We ran Stillinger-Weber (force field) on Hg$_{5}$S$_{5}$SeZn [P2] and found that its mean atomic volume is 24.7 A^3/atom. We ran GFN1-xTB (tight binding) on Al$_{6}$As$_{6}$InP [Imm2] and found that its mean atomic volume is 22.2 A^3/atom. We ran PET-OMat-S (machine-learned potential) on Ag$_{2}$CuSn [P3m1] (at 8 GPa) and found that its mean atomic volume is 17.1 A^3/atom. We ran DFT-PBEsol on CaCu2SnSe4 [I-4] and found that its mean atomic volume is 25.4 A^3/atom.